DFT results

Q: What does r2SCAN+rVV10 with HSE06 band edges give for MoSe2 on WSeTe?
A: The electron barrier from the lower sheet into the upper is -0.571 eV.

Q: What does r2SCAN+rVV10 with HSE06 band edges give for the Mo<sub>x</sub>W<sub>1−x</sub>Se<sub>2</sub> (x = 0.75)/WSe<sub>2</sub> vdW heterojunction?
A: The electron barrier from the lower sheet into the upper is -0.216 eV.

Q: What does r2SCAN+rVV10 with HSE06 band edges give for the PbI<sub>2</sub>/MoSTe vdW heterojunction?
A: The electron barrier from the lower sheet into the upper is -0.992 eV.

Q: What does r2SCAN+rVV10 with HSE06 band edges give for the WSi<sub>2</sub>N<sub>4</sub>/SnS<sub>2</sub> vdW heterojunction?
A: The electron barrier from the lower sheet into the upper is 1.96 eV.

Task: estimate the r2SCAN+rVV10 with HSE06 band edges result for GeI2 on PdS2.
Answer: electron barrier from the lower sheet into the upper 0.371 eV

Q: What does r2SCAN+rVV10 with HSE06 band edges give for the Bi<sub>2</sub>Te<sub>2</sub>S/SnSe<sub>2</sub> vdW heterojunction?
A: The electron barrier from the lower sheet into the upper is 0.0751 eV.

Q: What does r2SCAN+rVV10 with HSE06 band edges give for the CH/PbFI vdW heterojunction?
A: The electron barrier from the lower sheet into the upper is 3.17 eV.

Q: What does r2SCAN+rVV10 with HSE06 band edges give for SnSb2Te4 on PtTeS (remark: unreliable, as it has next to no gap)?
A: The electron barrier from the lower sheet into the upper is 0.254 eV.

Task: estimate the r2SCAN+rVV10 with HSE06 band edges result for CaI2 on WS2.
Answer: electron barrier from the lower sheet into the upper 1.37 eV

Task: estimate the r2SCAN+rVV10 with HSE06 band edges result for the LaOI/GeI<sub>2</sub> vdW heterojunction.
Answer: electron barrier from the lower sheet into the upper 1.10 eV

Task: estimate the r2SCAN+rVV10 with HSE06 band edges result for the BN/InSe vdW heterojunction.
Answer: electron barrier from the lower sheet into the upper 3.02 eV

Q: What does r2SCAN+rVV10 with HSE06 band edges give for the TeO<sub>2</sub>/phosphorene vdW heterojunction?
A: The electron barrier from the lower sheet into the upper is 0.873 eV.